Computed values

When a scandium atom occupying a silicon lattice site (Sc_{Si}) in 3C-SiC (F-43m) is calculated with hybrid DFT (HSE06), the nearest-neighbour Sc–C distance, charge state 0 is 2.10 angstrom, the Sc dopant offset from the lattice site at q = 0 is 0.11 angstrom, the nearest-neighbour Sc–C distance, charge state -1 is 2.10 angstrom and the Sc dopant offset from the lattice site at q = -1 is 0.01 angstrom.